Simulation summary

At the PBE level, the (11-20) surface of SiSn (space group P63/mmc) (3.8 Å film) shows a vacuum work function of 4.77 eV. At the r2SCAN level, the (010) face of PdAuSn$_{8}$ (space group C222) (film thickness 17.3 Å) shows a vacuum work function of 4.08 eV. According to PBEsol, the (100) surface of Zr3Ga2 (space group P4/mbm) (7.3 Å film) has a vacuum work function of 3.79 eV. At the LDA level, the (110) surface of CoPtAl2 (space group P4/mmm) (4.2 Å film) (remark: doubtful) shows a vacuum work function of 5.05 eV. According to PBEsol, a (001) film of CdO (about 12 Å thick, with Fe for the outermost Cd) has a vacuum work function of 4.00 eV. At the PBE level, the (001) face of rock salt NbC (film thickness 4.4 Å) shows a vacuum work function of 3.36 eV. Experimentally, NbC (Fm-3m) has a work function of 4.02 eV (298 K). According to vdW-DF-C09, As on the Se site (site 4 of 4) in a sheet of GeSb$_{2}$Se$_{4}$ (1 out of 16) (remark: doubtful) has a vacuum work function of 5.12 eV. At the PBEsol level, the (111) face of L12 Pd$_{3}$Fe (space group Pm$\bar{3}$m) (film thickness 8.8 Å) shows a vacuum work function of 5.11 eV. At the PBEsol level, the (001) face of Ti$_{3}$O$_{5}$ (space group Cmcm) (film thickness 9.9 Å) shows a vacuum work function of 3.22 eV. At the LDA level, the (100) face of WNb (space group Cmmm) (film thickness 6.4 Å) shows a vacuum work function of 4.16 eV. At the r2SCAN+rVV10 level, the (100) surface of LaNi2Ge2 (space group I4/mmm) (8.3 Å film) shows a vacuum work function of 3.99 eV. According to LDA, the (11-20) surface of RhCo (space group P-6m2) (8.0 Å film) has a vacuum work function of 4.77 eV. At the PBEsol level, the neutral Te vacancy (next to 1 Hf and 2 Pt) in a sheet of HfPtSe$_{2}$Te$_{2}$ (36 atoms per supercell) (remark: doubtful) shows a vacuum work function of 4.77 eV. At the r2SCAN level, the (11$\bar{2}$0) face of ordered W$_{0.5}$Mo$_{0.5}$N (space group P3m1) (film thickness 4.2 Å) shows a vacuum work function of 4.08 eV. According to PBEsol, the (100) surface of D022 NbAl3 (space group I4/mmm) (7.7 Å film) has a vacuum work function of 4.37 eV. According to r2SCAN+D4, the (311) face of face-centered cubic Au (film thickness 8.6 Å) has a vacuum work function of 5.02 eV. In the lab, Au (Fm-3m) shows a work function of 5.1 eV (approximate). According to PBEsol, a (100) film of SrAl4 (about 9 Å thick) has a vacuum work function of 3.78 eV. According to TPSS, the (100) face of TiNiGe (space group Pnma) (film thickness 12.3 Å) has a vacuum work function of 2.73 eV. According to RPBE, the (101) surface of L10 AgAu (space group P4/mmm) (9.6 Å film) has a vacuum work function of 4.53 eV. At the r2SCAN level, the (100) surface of ThCo2Si2 (space group I4/mmm) (4.0 Å film) shows a vacuum work function of 4.12 eV. According to r2SCAN, the (010) face of HfZrTiN$_{3}$ (space group Imm2) (film thickness 6.7 Å) has a vacuum work function of 2.37 eV. At the r2SCAN+D3(BJ) level, a (0001)-oriented slab of Te (approximately 12 Å thick, with Se on the outermost Te sites) (remark: doubtful) shows a vacuum work function of 5.99 eV. At the LDA level, a 2D form of PTaC$_{2}$ (space group P3m1) (1-layer) (remark: doubtful) shows a vacuum work function of 6.11 eV. According to PBEsol, the (10$\bar{1}$0) face of AlVC$_{2}$ (space group P6$_{3}$mc) (film thickness 11.4 Å) (remark: doubtful) has a vacuum work function of 5.18 eV.